First-principles data

Hf2S (dihafnium sulfide) (No. 194), ε_biax = +0.75% in the (0001) plane | rev-vdW-DF2 | density of states within about 0.2 eV of the Fermi energy: 0.445 states/eV per atom | energy relative to the unstrained structure: 1.343 meV atom⁻¹ | average of the two in-plane principal stresses (tension taken as positive): 1.657 GPa
MgTl2SiSe4 (No. 121), ε_biax = +2% in the (001) plane | HSE06 | calculated band-gap energy: 1.21 eV
ordered Sn0.375Si0.125Ge0.5 (No. 25), at 1.5 gigapascals | LDA | density of states within about 0.2 eV of the Fermi energy: 0.083 states/eV per atom
Hf2TiPt9 (P-3m1) | PBEsol | minimum optical phonon frequency ω_min at the Γ point (imaginary modes negative): 72.42 1/cm
BaAuGa3 (No. 107) | r2SCAN-L | density of states within about 0.2 eV of the Fermi energy: 0.423 states/eV per atom
Cu4Zn2Si2Se5S3 (No. 1) | HSE12 | calculated band-gap energy: 2.49 eV
In2Al2PSb3 (No. 25) | PET-OMat-S (machine-learned potential) | formation energy: -0.15 eV atom⁻¹
Zr2AuAg (I4/mmm) | PBEsol | V/N: 18.9 Å^3/atom
Ti3WZn2 (No. 123) | PBEsol | density of states within about 0.4 eV of the Fermi energy: 0.865 states/eV per atom
Zr4CN3 (R-3m), +4.5% shear strain between [0001] and [1-100] | HSE06 | calculated band-gap energy: 0.00 eV
PbB2GeO6 (No. 148) | r2SCAN | minimum optical phonon frequency ω_min at the Γ point (imaginary modes negative): 88.38 1/cm | average ε∞: 3.765 | direction-averaged n(0): 1.940 | optical anisotropy Δn (ne − no): -0.068
Mn2CoZn (No. 99), at 10 gigapascals | PBEsol (remark: doubtful) | minimum optical phonon frequency ω_min at the Γ point (imaginary modes negative): 179.5 1/cm
Z-phase TaCrN | rMGGAC | density of states within about 0.2 eV of the Fermi energy: 0.350 states/eV per atom
In3VSe4 (No. 217) | HSE06 | V/N: 28.7 Å^3/atom
CaYIr2Ga (Imm2), +3% shear strain between [001] and [100] | PBEsol | calculated band-gap energy: 0.00 eV
SrPdAl3 (No. 42) | PBEsol | density of states within about 0.4 eV of the Fermi energy: 0.464 states/eV per atom